HBr on bare beta-Ga2O3(010), molecular adsorbate, areal density 0.73 nm⁻² by r2SCAN+rVV10 (remark: the surface is metastable, as it has a lower form; at best metastable, as a reacted form is lower in r2SCAN+rVV10) -> shortest Br_ads–Ga_surf bond distance 2.63 angstrom, maximum change in Br–H bond length upon adsorption 0.014 angstrom